1. KB$_2$TaO$_6$ (space group Pmn2$_1$), neutral $\mathrm{V_{K}}$, calculated in a cell of 40 atoms: r²SCAN+D3(BJ)-ATM net spin magnetization integrated over the cell 1 μ_B, max. atomic spin moment m$_s$ 0.138 μ_B
2. antifluorite Na$_2$Se, neutral $\mathrm{H_{i}}$, calculated in a cell of 24 atoms: SCAN net spin magnetization integrated over the cell 1 μ_B, max. atomic spin moment m$_s$ 0.218 μ_B
3. Ba2Sr7 (space group P-31m), neutral Ba vacancy, 27-atom cell: rev-vdW-DF2 (remark: doubtful: the moment doesn't fit the electron count, so bands are partly filled on this k-mesh) net spin magnetization integrated over the cell 2.104 μ_B, max. atomic spin moment m$_s$ 0.015 μ_B
4. M'-LuTaO$_4$ (space group P2/c), $\mathrm{Ce_{Lu}}$, 1-in-4 replacement: DFT-r2SCAN net spin magnetization integrated over the cell 1 μ_B, max. atomic spin moment m$_s$ 0.921 μ_B
5. palmierite-type Sr$_3$V$_2$O$_8$, $\mathrm{Na_{V}}$, 1-in-4 replacement: DD-r²SCANH net spin magnetization integrated over the cell 4 μ_B, max. atomic spin moment m$_s$ 0.996 μ_B
6. Ca$_5$CoO$_6$ (space group C2/m), neutral $\mathrm{Ca_{i}}$, calculated in a cell of 36 atoms: DFT (LDA) net spin magnetization integrated over the cell 7 μ_B, max. atomic spin moment m$_s$ 2.414 μ_B
7. CdCr$_2$S$_4$ thiospinel, $\mathrm{P_{S}}$, x_P = 12.5%: vdW-DF-cx net spin magnetization integrated over the cell 11 μ_B, max. atomic spin moment m$_s$ 2.860 μ_B
8. InGaZnO$_4$ (space group Cmcm), $\mathrm{Mg_{In}}$, 1-in-4 replacement: DFT-PBEsol (remark: doubtful) net spin magnetization integrated over the cell 0.202 μ_B, max. atomic spin moment m$_s$ 0.076 μ_B
9. Cs2TiF6 (space group Fm-3m), V substituting for Ti, 1 in 4: DFT-PBEsol net spin magnetization integrated over the cell 1 μ_B, max. atomic spin moment m$_s$ 0.822 μ_B
10. Co$_2$Mn$_3$O$_8$ (space group C2/m), neutral $\mathrm{V_{Mn}}$ (site 1 of 2), calculated in a cell of 26 atoms: r²SCAN+rVV10 net spin magnetization integrated over the cell 1 μ_B, max. atomic spin moment m$_s$ 2.847 μ_B
11. In$_3$Ga$_3$Al$_2$P$_8$ (space group P$\bar{4}$), neutral $\mathrm{P_{Ga}}$ (site 2 of 2), calculated in a cell of 32 atoms: r²SCAN+D3(BJ) (remark: doubtful) net spin magnetization integrated over the cell 0.222 μ_B, max. atomic spin moment m$_s$ 0.033 μ_B
12. BaTi$_5$O$_{11}$ (space group P2$_1$/c), neutral $\mathrm{V_{Ti}}$ (site 3 of 5), calculated in a cell of 68 atoms: DFT-PBEsol net spin magnetization integrated over the cell 4 μ_B, max. atomic spin moment m$_s$ 0.690 μ_B